bare Co(0001) slab, surface Co atom (bonded to 9 Co, and to C of the adsorbate; 0.1 Å above the adsorbate-free surface's top heavy atom; one of 2 alike) beside intact adsorbed aniline, adsorbed at an areal density of 1.19/nm² | r2SCAN ΔSCF on r2SCAN+rVV10 geometries (remark: its lab check passed, but had no case like this; about the mean of a spin-split line) | binding energy offset of the cobalt 2p3/2 photoemission peak from the substrate's own peak: -0.07 eV | initial-state Co 2p3/2 chemical shift referenced to the substrate signal: -0.10 eV | final-state term of ΔE_B(Co 2p3/2) relative to the substrate peak: 0.03 eV
CoSi2(111) (bare, Si-Co-Si termination), surface Co atom (bonded to 7 Si, and to C of the adsorbate; 0.3 Å below the adsorbate-free surface's top heavy atom) beside intact adsorbed W(CO)6, adsorbed at an areal density of 0.91/nm² | r2SCAN ΔSCF on r2SCAN+rVV10 geometries (remark: its lab check passed, but had no case like this; partly dissociated, with a bond stretched by over 18%; at best metastable, as a reacted form is lower) | binding energy offset of the cobalt 2p3/2 photoemission peak from the substrate's own peak: 0.53 eV | initial-state Co 2p3/2 chemical shift referenced to the substrate signal: 0.58 eV | final-state term of ΔE_B(Co 2p3/2) relative to the substrate peak: -0.05 eV